Calculated properties

At the SOGGA level, an In6 Sc5 Ti1(001) slab (Immm) (13.3 Å film) shows a work function of 3.79 eV. According to r²SCAN, Cr1 Mn1 Rh6 (P4/mmm) has a cell length a of 5.370 angstrom, a unit-cell parameter c of 3.789 angstrom, a calculated density of 11.01 g/cm3, a mean nearest-neighbor separation of 2.669 angstrom and an average distance from Cr to its 12 nearest neighbors of 2.674 angstrom. According to HSEsol, Mg1 O4 W1 (C2/c) has a calculated E_g (direct) of 5.466 eV. Experiment gives Mg1 O4 W1 (wolframite, P2/c) a band gap of 4.06 eV (direct, optical absorption). According to r²SCAN, the (110) surface of Rb2CdZn2O4 (C2/m) (6.5 Å film) (remark: doubtful: the cells may differ in a second way, such as a distortion that only some of them made, so their differences needn't come from the stated change) has a calculated E_g (direct) of 2.169 eV. According to r2SCAN+rVV10, a two-dimensional (2D) nanosheet of Hf2 S3 Se1 (P21/m) (1 layer) has an ionization potential of 6.35 eV. According to PBEsol, NbPt2 (I4/mmm) has a density of electronic states g(E) within roughly 0.2 eV on either side of the Fermi level of 0.480 states/eV per atom, an average v_F of 4.661 10⁵ m/s, a Hill shear modulus of 70.15 GPa, a Hill Young's modulus E_H of 193.2 GPa, an elastic stiffness c11 of 303.3 GPa and an elastic stiffness c12 of 283.3 GPa. According to PET-MAD-S 1.6 (machine-learned potential), Y2Pt2In3 (C2/m) has a formation energy per atom of -0.95 eV/atom. At the r2SCAN+rVV10 level, a neutral aluminum vacancy defect (Vac_Al) (site 2 of 3) in Al1 Co1 Nb1 Ru1 (P4mm) (48-atom cell) (remark: not the ground state) shows a density of electronic states g(E) within roughly 0.4 eV on either side of the Fermi level of 0.522 states/eV per atom, a spin polarization near the Fermi level of 26.28 % and a maximum local spin moment of 1.716 μ_B. At the LDA level, a F6 Ru1 Tl1(11-20) slab (R-3m) (11.5 Å film) shows an E_vac − E_CBM of 7.26 eV. At the vdW-DF-cx level, a tin atom occupying a phosphorus lattice site (Sn_P) in As1 Ga4 N1 P2 (P-4m2) (1 in 8) (remark: doubtful: it includes the strain energy of another functional's geometry) shows a ΔE_sub of 1.96 eV. At the r2SCAN+SOC level, a Cu1 Ge1 Ti1(010) slab (Pnma) (9.5 Å film) shows a density of electronic states g(E) within roughly 0.2 eV on either side of the Fermi level of 0.660 states/eV per atom. According to PBEsol, a neutral platinum-on-scandium antisite (Pt_Sc) in Pt9 Sc2 V1 (P4/mmm) (24-atom cell, from the pure elements) has a formation enthalpy of 4.37 eV. According to vdW-DF, a neutral nitrogen vacancy defect (Vac_N) in Al4 As1 N1 P2 (Pmm2) (32-atom cell, from the pure elements) (remark: doubtful: it includes the strain energy of another functional's geometry) has a formation enthalpy of 3.77 eV. According to r2SCAN+D3(BJ)-ATM, a molybdenum atom occupying a germanium lattice site (Mo_Ge) in half-Heusler TiPtGe (F-43m) (25% Mo) (remark: doubtful: the moment doesn't fit the electron count, so bands are partly filled on this k-mesh) has a calculated HOMO-LUMO energy gap ΔE_HL of 0.000 eV. At the rev-vdW-DF2 level, a two-dimensional (2D) nanosheet of Ge1 S1 Se3 Zr1 (Cmc21) (1 layer) shows an ionization potential of 5.28 eV. According to rVV10+U, a phosphorus atom occupying an oxygen lattice site (P_O) (site 1 of 9) in O9 S2 U1 (P-1) (1 in 18) has a total spin moment per cell of 1.001 μ_B and a maximum local spin moment of 0.378 μ_B.